Relaxed structures from a DFT study of Ni on Ga's site at the Ga core of the Frank partial of vacancy type in GaAs (F-43m)

They can include metastable forms and reference structures, such as a clean host or a free molecule. Learned potentials proposed many of the starting structures, and made any amorphous part.

The defect in the dipole's cell (As308Ga307Ni, charge -1, net moment 2 μB), relaxed in r2SCAN:
616
Lattice="21.3215 -21.2769 -1.8854 20.0624 21.2769 1.9412 0 0 16.0337" pbc="T T T"
Ga 29.48 -1.713 -0.078
As 23.968 -11.872 0.049
Ga 26.287 -11.033 0.028
As 26.291 -8.577 0.031
Ga 28.539 -7.606 0.008
As 33.061 -7.444 0.022
Ga 7.866 -6.64 0.043
Ga 35.269 -6.26 0.049
As 28.526 -5.201 0.028
Ga 24.017 -4.538 0.042
As 7.917 -4.169 0.032
Ga 30.565 -3.853 0.048
As 35.276 -3.736 0.045
Ga 10.281 -3.615 -0.032
Ga 3.353 -2.956 0.03
As 24.09 -2.106 0.04
As 3.496 -0.47 0.042
As 37.705 -0.357 0.048
As 19.101 -18.344 0.09
Ga 21.487 -17.579 0.093
As 21.58 -15.116 0.072
Ga 23.937 -14.334 0.06
Ga 16.94 -14.104 0.077
As 16.999 -11.638 0.07
Ga 19.345 -10.947 0.065
Ga 12.429 -10.404 0.077
As 19.38 -8.498 0.063
As 12.448 -7.947 0.089
Ga 21.703 -7.749 0.053
Ga 14.817 -7.388 0.058
As 21.713 -5.306 0.052
As 14.853 -4.956 0.06
Ga 17.2 -4.326 0.064
Ga 37.633 -2.854 0.053
As 17.264 -1.908 0.083
Ga 19.587 -1.175 0.051
Ga 26.341 -1.207 0.085
Ga 12.709 -0.593 0.094
Ga 14.961 2.117 0.215
As 12.604 1.738 0.87
Ga 9.473 7.575 1.784
As 7.359 6.188 1.938
As 14.094 7.656 1.924
As 9.532 10.034 1.872
As 16.308 11.024 1.949
Ga 11.683 11.345 1.908
Ga 27.458 -14.285 2.034
As 27.474 -11.785 2.039
Ga 29.688 -10.619 2.013
As 29.764 -8.159 2.03
Ga 25.153 -7.763 2.04
Ga 31.896 -6.779 2.039
As 25.154 -5.316 2.044
Ga 27.416 -4.388 2.031
As 31.896 -4.274 2.044
As 4.506 -3.834 2.032
Ga 6.895 -3.165 2.034
Ga 34.057 -2.94 2.047
Ga 22.989 -1.25 2.047
As 7.174 -0.651 2.023
As 34.061 -0.313 2.04
Ga 4.812 0.319 2.021
Ga 31.856 0.974 2.018
As 22.991 1.178 2.045
Ga 25.3 1.954 2.037
As 4.968 2.821 2.01
As 32.148 3.463 2.018
Ga 7.375 3.611 2.017
Ga 34.53 4.023 2.022
As 25.301 4.362 2.024
As 18.542 4.521 2.042
Ga 27.649 4.92 2.015
Ga 20.832 5.299 2.023
As 34.646 6.513 2.012
As 27.724 7.357 2.003
As 20.848 7.74 1.992
Ga 30.102 7.86 2.007
Ga 23.163 8.474 1.992
Ga 16.341 8.582 1.962
As 30.124 10.319 1.999
As 23.189 10.92 1.98
Ga 25.528 11.603 1.988
Ga 18.614 11.864 1.964
As 25.563 14.052 1.978
As 18.637 14.32 1.955
Ga 20.977 15.103 1.966
As 21.045 17.563 1.958
As 22.676 -18.407 2.102
Ga 17.929 -17.494 2.094
As 25.116 -15.146 2.067
As 18.058 -15.014 2.081
Ga 20.419 -14.277 2.078
As 20.478 -11.814 2.068
As 13.545 -11.339 2.071
Ga 22.814 -11.042 2.056
Ga 15.897 -10.718 2.074
As 22.842 -8.586 2.054
As 15.922 -8.267 2.074
As 8.96 -7.566 2.055
Ga 18.27 -7.622 2.067
Ga 11.31 -6.962 2.063
As 18.297 -5.186 2.071
As 11.327 -4.478 2.069
Ga 20.612 -4.454 2.058
Ga 13.737 -4.113 2.066
As 20.684 -2.018 2.062
As 27.728 -1.958 2.051
As 13.715 -1.718 2.073
Ga 16.096 -1.076 2.075
Ga 38.945 0.452 2.05
As 16.262 1.316 2.092
Ga 18.531 2.091 2.059
Ga 13.998 5.262 2.127
As 11.572 4.748 2.535
As 12.749 1.5 3.386
As 10.849 6.886 3.661
Ga 12.897 8.284 3.904
As 12.889 10.717 3.92
As 15.147 14.249 3.941
As 17.502 17.597 3.947
As 19.966 20.876 3.948
Ga 26.276 -11.037 4.045
As 26.285 -8.579 4.047
As 12.448 -7.937 4.045
Ga 28.519 -7.581 4.028
As 33.075 -7.467 4.043
As 28.511 -5.187 4.038
Ga 24.014 -4.545 4.049
Ga 30.56 -3.862 4.042
As 35.285 -3.739 4.05
Ga 3.353 -2.959 4.028
Ga 29.519 -1.699 4.015
Ga 26.36 -1.246 4.045
As 3.5 -0.475 4
Ga 1.159 0.397 3.996
As 30.529 0.49 4.037
Ga 35.35 0.509 4.036
As 26.395 1.139 4.049
Ga 15.048 2.111 4.029
As 8.556 2.616 4.045
As 35.61 3.043 4.032
Ga 3.746 3.654 3.996
As 28.732 4.11 4.041
As 21.917 4.451 4.037
Ga 31.119 4.466 4.037
Ga 24.222 5.194 4.042
Ga 17.438 5.343 4.046
As 31.207 6.929 4.017
Ga 33.57 7.476 4.019
As 24.272 7.624 4.001
As 17.441 7.777 3.987
Ga 26.613 8.272 3.987
Ga 19.739 8.583 3.998
As 26.643 10.708 3.986
As 19.75 11.032 3.975
Ga 29.017 11.249 4
Ga 15.131 11.772 3.951
Ga 22.077 11.792 3.983
As 22.121 14.251 3.973
Ga 24.473 14.969 3.983
Ga 17.464 15.128 3.956
Ga 19.869 18.398 3.957
As 19.102 -18.345 4.102
Ga 21.488 -17.583 4.107
As 21.578 -15.12 4.085
Ga 23.934 -14.34 4.075
Ga 16.938 -14.11 4.083
As 23.961 -11.876 4.063
As 16.998 -11.644 4.075
Ga 19.344 -10.951 4.072
Ga 12.435 -10.393 4.06
As 19.38 -8.501 4.07
Ga 21.704 -7.755 4.06
Ga 14.813 -7.37 4.084
Ga 7.859 -6.636 4.059
Ga 35.276 -6.264 4.058
As 21.712 -5.311 4.061
As 14.84 -4.933 4.094
Ga 17.192 -4.325 4.077
As 7.902 -4.162 4.063
Ga 37.638 -2.853 4.063
As 24.092 -2.112 4.054
As 17.245 -1.906 4.067
Ga 19.558 -1.166 4.056
Ga 12.717 -0.786 4.135
As 37.705 -0.356 4.054
Ga 8.25 0.114 4.148
As 19.565 1.264 4.092
Ga 21.866 2.016 4.051
As 15.174 4.505 4.088
Ga 10.271 -3.64 4.176
Ga 11.031 3.094 4.251
As 10.358 -1.221 4.816
Ga 28.61 1.818 4.803
Ga 9.558 7.332 5.786
As 9.598 9.879 5.832
As 7.347 6.149 5.901
As 13.993 7.528 5.939
Ga 11.686 11.315 5.926
Ga 27.493 -14.307 6.048
As 27.489 -11.801 6.037
Ga 29.718 -10.663 5.958
As 29.777 -8.188 6.005
Ga 31.894 -6.775 6.04
Ga 27.414 -4.379 6.042
As 31.894 -4.267 6.044
As 4.47 -3.849 6.042
As 27.747 -1.953 6.026
As 34.121 -0.343 6.05
Ga 4.665 0.34 6.03
Ga 31.916 0.851 6.048
Ga 25.225 1.914 6.041
As 4.951 2.823 5.999
As 32.145 3.398 6.032
Ga 7.375 3.603 6.018
Ga 34.516 4.013 6.035
As 25.341 4.343 6.027
Ga 27.672 5.054 6.025
Ga 20.815 5.288 6.046
As 34.644 6.504 6.026
As 27.71 7.454 6.011
As 20.86 7.732 6
Ga 30.105 7.879 6.015
Ga 16.252 8.515 5.981
Ga 23.173 8.475 6.008
As 30.131 10.334 6.007
As 23.19 10.919 5.991
As 16.282 10.979 5.962
Ga 25.533 11.584 5.996
Ga 18.592 11.842 5.975
As 25.563 14.039 5.99
As 18.626 14.305 5.964
Ga 20.968 15.094 5.972
As 21.042 17.558 5.962
As 22.688 -18.406 6.115
Ga 17.927 -17.493 6.103
As 25.135 -15.146 6.076
As 18.055 -15.012 6.09
Ga 20.415 -14.277 6.086
As 20.475 -11.813 6.078
As 13.535 -11.318 6.077
Ga 22.81 -11.04 6.068
Ga 15.895 -10.731 6.079
As 22.84 -8.583 6.065
As 15.924 -8.286 6.076
Ga 25.15 -7.759 6.052
As 8.973 -7.574 6.061
Ga 18.268 -7.627 6.075
Ga 11.359 -7.091 6.077
As 25.154 -5.312 6.052
As 18.292 -5.193 6.077
As 11.413 -4.662 6.084
Ga 20.607 -4.46 6.067
Ga 13.75 -4.011 6.102
Ga 6.837 -3.166 6.064
Ga 34.072 -2.955 6.055
As 20.655 -2.026 6.068
As 13.863 -1.566 6.145
Ga 22.965 -1.261 6.055
Ga 16.215 -1.033 6.095
As 6.925 -0.635 6.084
Ga 38.953 0.45 6.06
As 22.945 1.167 6.053
As 16.063 1.37 6.136
Ga 18.398 2.106 6.085
As 18.513 4.533 6.072
Ga 13.901 5.079 6.074
As 12.109 3.437 6.386
As 10.386 -1.185 7.343
Ga 28.61 1.814 7.277
As 10.704 6.868 7.844
Ga 12.831 8.206 7.938
As 12.872 10.668 7.939
Ga 26.288 -11.033 8.046
Ga 28.539 -7.606 8.023
As 28.525 -5.202 8.033
As 7.917 -4.169 8.049
Ga 30.563 -3.853 8.041
Ga 10.281 -3.615 7.985
Ga 3.353 -2.956 8.047
Ga 26.336 -1.209 7.972
Ga 8.336 0.21 7.963
Ga 1.158 0.398 8.035
As 30.517 0.468 8.045
As 26.392 1.167 8.04
As 8.586 2.824 8.046
As 35.61 3.039 8.04
Ga 3.766 3.654 8.005
As 28.733 4.116 8.012
As 21.928 4.444 8.043
Ga 31.12 4.472 8.019
Ga 24.236 5.172 8.028
As 31.207 6.934 8.018
Ga 33.566 7.491 8.024
As 24.273 7.609 8.017
As 17.449 7.778 7.982
Ga 26.609 8.271 8.032
Ga 19.744 8.581 7.993
As 26.638 10.705 8.011
As 19.75 11.029 7.981
Ga 29.011 11.246 8.01
Ga 15.11 11.757 7.958
Ga 22.075 11.79 7.991
As 15.14 14.243 7.954
As 22.111 14.246 7.981
Ga 24.46 14.958 7.987
Ga 17.461 15.126 7.965
As 17.503 17.598 7.957
Ga 19.876 18.401 7.966
As 19.991 20.879 7.957
As 19.101 -18.344 8.108
Ga 21.487 -17.579 8.111
As 21.58 -15.116 8.089
Ga 23.937 -14.334 8.077
Ga 16.939 -14.103 8.094
As 23.968 -11.872 8.067
As 16.999 -11.637 8.087
Ga 19.345 -10.947 8.082
Ga 12.429 -10.404 8.094
As 26.292 -8.577 8.051
As 19.38 -8.498 8.079
As 12.448 -7.947 8.106
Ga 21.702 -7.749 8.069
Ga 14.817 -7.388 8.077
As 33.061 -7.444 8.059
Ga 7.866 -6.64 8.06
Ga 35.269 -6.26 8.07
As 21.713 -5.306 8.071
As 14.853 -4.957 8.079
Ga 24.017 -4.539 8.057
Ga 17.201 -4.326 8.086
As 35.276 -3.736 8.072
Ga 37.633 -2.854 8.074
As 24.087 -2.106 8.056
As 17.264 -1.908 8.112
Ga 19.586 -1.174 8.101
Ga 12.709 -0.595 8.114
As 3.496 -0.47 8.059
As 37.704 -0.357 8.067
Ga 35.347 0.506 8.066
As 19.579 1.257 8.058
Ga 21.882 2.007 8.07
As 15.114 4.521 8.118
Ga 17.393 5.347 8.081
Ga 29.47 -1.715 8.168
Ga 14.961 2.117 8.235
Ga 10.732 4.362 8.161
As 12.605 1.736 8.888
Ga 9.472 7.575 9.806
As 14.094 7.656 9.942
As 9.531 10.034 9.896
Ga 11.683 11.345 9.933
Ga 29.685 -10.608 10.035
Ga 27.402 -4.371 10.027
As 4.506 -3.834 10.049
As 27.643 -1.925 9.99
As 7.173 -0.651 10.04
Ga 4.812 0.319 10.038
As 4.968 2.821 10.027
As 32.147 3.466 10.039
Ga 7.375 3.611 10.035
Ga 34.53 4.024 10.041
As 25.309 4.327 10.049
Ga 27.643 4.925 10.035
Ga 20.833 5.298 10.046
As 7.359 6.188 9.956
As 34.646 6.513 10.03
As 27.723 7.36 10.019
As 20.848 7.739 10.01
Ga 30.101 7.86 10.024
Ga 23.164 8.474 10.014
Ga 16.34 8.583 9.98
As 30.124 10.32 10.016
As 23.189 10.92 9.999
As 16.308 11.025 9.967
Ga 25.528 11.603 10.005
Ga 18.614 11.864 9.981
As 25.563 14.052 9.994
As 18.637 14.321 9.972
Ga 20.977 15.103 9.983
As 21.044 17.564 9.976
As 22.677 -18.406 10.119
Ga 17.929 -17.493 10.111
As 25.117 -15.145 10.084
As 18.059 -15.013 10.098
Ga 20.419 -14.276 10.095
Ga 27.458 -14.283 10.052
As 20.478 -11.812 10.085
As 27.473 -11.781 10.058
As 13.546 -11.337 10.088
Ga 22.814 -11.039 10.074
Ga 15.898 -10.715 10.091
As 22.842 -8.583 10.07
As 15.926 -8.264 10.092
As 29.755 -8.146 10.053
Ga 25.149 -7.752 10.057
As 8.96 -7.566 10.072
Ga 18.275 -7.618 10.085
Ga 11.31 -6.962 10.081
Ga 31.881 -6.755 10.066
As 25.146 -5.306 10.063
As 18.306 -5.182 10.089
As 11.327 -4.478 10.087
Ga 20.623 -4.444 10.083
As 31.862 -4.247 10.074
Ga 13.738 -4.113 10.084
Ga 6.895 -3.165 10.051
Ga 34.038 -2.937 10.067
As 20.735 -2.012 10.09
As 13.716 -1.718 10.094
Ga 23.071 -1.264 10.131
Ga 16.096 -1.076 10.101
As 34.049 -0.308 10.06
Ga 38.945 0.452 10.069
Ga 31.837 0.98 10.059
As 23.013 1.169 10.065
As 16.264 1.316 10.11
Ga 25.343 1.906 10.12
Ga 18.534 2.09 10.083
As 18.543 4.521 10.061
Ga 13.997 5.262 10.144
As 11.572 4.747 10.554
As 12.749 1.5 11.403
As 10.85 6.886 11.68
Ga 12.897 8.283 11.923
As 12.89 10.715 11.942
Ga 28.503 -7.55 12.045
Ga 3.353 -2.959 12.045
Ga 29.331 -1.65 12.036
As 3.501 -0.474 12.017
Ga 1.16 0.397 12.013
Ga 15.048 2.111 12.045
As 35.611 3.043 12.049
Ga 3.746 3.655 12.013
As 31.205 6.93 12.034
Ga 33.568 7.477 12.036
As 24.275 7.614 12.018
As 17.442 7.778 12.004
Ga 26.612 8.273 12.003
Ga 19.739 8.583 12.015
As 26.642 10.709 12.003
As 19.75 11.033 11.992
Ga 29.016 11.249 12.017
Ga 15.131 11.773 11.97
Ga 22.077 11.794 12
As 15.147 14.25 11.962
As 22.121 14.252 11.99
Ga 24.474 14.969 12
Ga 17.464 15.128 11.974
As 17.501 17.597 11.966
Ga 19.869 18.399 11.975
As 19.966 20.876 11.966
As 19.102 -18.345 12.118
Ga 21.489 -17.583 12.124
As 21.578 -15.119 12.102
Ga 23.934 -14.337 12.092
Ga 16.94 -14.105 12.099
As 23.961 -11.873 12.08
As 17.003 -11.638 12.092
Ga 26.274 -11.029 12.062
Ga 19.35 -10.941 12.089
Ga 12.436 -10.392 12.076
As 26.28 -8.571 12.064
As 19.392 -8.489 12.087
As 12.45 -7.936 12.062
Ga 21.718 -7.733 12.077
As 33.069 -7.459 12.059
Ga 14.816 -7.369 12.101
Ga 7.859 -6.636 12.076
Ga 35.271 -6.26 12.074
As 21.745 -5.286 12.078
As 28.488 -5.152 12.055
As 14.844 -4.932 12.111
Ga 24.041 -4.447 12.066
Ga 17.197 -4.323 12.094
As 7.902 -4.162 12.08
Ga 30.502 -3.767 12.058
As 35.275 -3.735 12.066
Ga 37.631 -2.853 12.08
As 24.347 -2.03 12.068
As 17.262 -1.904 12.084
Ni 26.621 -1.359 12.063
Ga 19.584 -1.172 12.074
As 37.702 -0.355 12.071
As 30.498 0.488 12.06
Ga 35.345 0.508 12.053
As 26.408 0.954 12.075
As 19.575 1.261 12.109
Ga 21.883 2.006 12.066
As 8.555 2.616 12.062
As 28.725 4.112 12.055
As 21.923 4.445 12.054
As 15.174 4.505 12.104
Ga 31.112 4.467 12.054
Ga 24.233 5.18 12.058
Ga 17.437 5.344 12.063
Ga 10.271 -3.64 12.193
Ga 12.714 -0.786 12.152
Ga 8.249 0.114 12.165
Ga 11.03 3.093 12.267
As 10.356 -1.221 12.832
Ga 28.562 1.816 12.79
Ga 9.558 7.335 13.804
As 9.597 9.883 13.849
As 7.347 6.151 13.918
Ga 11.683 11.321 13.942
Ga 29.714 -10.652 13.972
As 29.768 -8.174 14.016
Ga 31.88 -6.752 14.046
As 31.861 -4.242 14.047
Ga 23.051 -1.277 14.004
Ga 4.665 0.34 14.047
Ga 31.903 0.859 14.047
Ga 25.254 1.863 14.008
As 4.951 2.823 14.016
As 32.146 3.404 14.044
Ga 7.375 3.604 14.034
Ga 34.516 4.017 14.05
As 25.348 4.31 14.036
Ga 27.666 5.055 14.037
As 34.646 6.508 14.042
As 13.995 7.525 13.956
As 27.709 7.455 14.028
As 20.861 7.731 14.015
Ga 30.104 7.879 14.031
Ga 16.252 8.515 13.997
Ga 23.174 8.475 14.019
As 30.131 10.335 14.024
As 23.19 10.919 14.006
As 16.284 10.978 13.979
Ga 25.534 11.584 14.013
Ga 18.593 11.842 13.992
As 25.563 14.038 14.007
As 18.627 14.305 13.981
Ga 20.969 15.095 13.989
As 21.043 17.558 13.979
As 22.689 -18.405 14.131
Ga 17.927 -17.492 14.118
As 25.135 -15.145 14.092
As 18.056 -15.011 14.106
Ga 20.415 -14.275 14.103
Ga 27.492 -14.304 14.064
As 20.476 -11.811 14.094
As 27.488 -11.798 14.052
As 13.536 -11.316 14.094
Ga 22.81 -11.036 14.084
Ga 15.897 -10.728 14.096
As 22.841 -8.58 14.082
As 15.928 -8.283 14.093
Ga 25.147 -7.746 14.068
As 8.973 -7.574 14.078
Ga 18.273 -7.623 14.091
Ga 11.359 -7.091 14.094
As 25.148 -5.301 14.067
As 18.302 -5.189 14.093
As 11.413 -4.662 14.1
Ga 20.618 -4.451 14.076
Ga 27.403 -4.36 14.079
Ga 13.75 -4.01 14.117
As 4.47 -3.849 14.058
Ga 6.837 -3.166 14.081
Ga 34.052 -2.954 14.069
As 20.71 -2.021 14.073
As 27.671 -1.918 14.12
Ga 16.215 -1.033 14.102
As 6.925 -0.635 14.101
As 34.112 -0.339 14.064
Ga 38.953 0.45 14.075
As 22.959 1.155 14.067
Ga 18.4 2.105 14.093
As 18.514 4.533 14.086
Ga 13.901 5.076 14.09
Ga 20.817 5.286 14.056
As 13.863 -1.566 14.158
As 16.064 1.369 14.151
As 12.111 3.432 14.402
Ga 28.609 1.82 15.273
As 10.386 -1.185 15.359
As 10.705 6.865 15.859
Ga 8.336 0.21 15.98
As 30.517 0.475 16.048
Ga 3.767 3.655 16.022
As 28.733 4.117 16.023
Ga 31.12 4.473 16.032
Ga 24.236 5.173 16.02
As 31.208 6.935 16.034
Ga 33.567 7.493 16.04
As 24.273 7.609 16.026
As 17.45 7.778 15.998
Ga 12.832 8.205 15.952
Ga 26.61 8.269 16.048
Ga 19.745 8.58 16.008
As 12.874 10.666 15.951
As 26.639 10.704 16.029
As 19.75 11.029 15.997
Ga 29.011 11.246 16.027
Ga 15.111 11.758 15.974
Ga 22.075 11.79 16.006
As 15.141 14.243 15.968
As 22.112 14.246 15.997
Ga 24.46 14.958 16.004
Ga 17.461 15.126 15.98
As 17.503 17.598 15.971
Ga 19.875 18.401 15.982
As 19.991 20.88 15.973
Ga 1.158 0.398 16.052
Ga 35.349 0.506 16.074
As 26.393 1.167 16.054
As 19.577 1.256 16.068
Ga 21.878 2.007 16.063
As 8.586 2.824 16.062
As 35.61 3.04 16.054
As 21.928 4.444 16.055
As 15.115 4.521 16.134
Ga 17.393 5.347 16.095
Ga 10.733 4.358 16.176
